Computed values

PET-OMat-S (machine-learned potential) predicts that ScLaMg6 [#123] has a Hill shear modulus of 25.03 GPa, a polycrystalline Young's modulus (Hill) of 61.24 GPa, an elastic constant C11 of 82.02 GPa, an elastic constant C12 of 2.07 GPa, an elastic constant C13 of 27.65 GPa and an elastic constant C33 of 53.17 GPa.